crystal; system; functional; remark; net spin moment (charge state +4) [μB]; length of the Si atom's shortest bond, to O (charge state +4) [Å]; intrinsic atomic orbital (IAO) charge of the Si atom (charge state +4) [e]
Si occupying one C site near the interface between (1-100)-oriented 4H-SiC and its SiO₂ overlayer; 2.1 Å into the 4H-SiC from interface 2, at a site bonded to 4 Si; DFT-HSE06; "one site in one model; its rebonding leaves an atom further out short of a bond"; 0.00; 1.634; 1.05